DFT results

formula  symmetry  system  theory  electronic density of states near the Fermi level (within about 0.4 eV) [states/eV per atom]  ΔE vs. the undeformed cell [meV atom⁻¹]  mean biaxial stress (tension positive) [GPa]
orthorhombic Ti8SnGeN4O2  Imm2  -2.4% biaxial strain in the (001) plane  DFT (PBEsol)  0.481  16.72  -10.07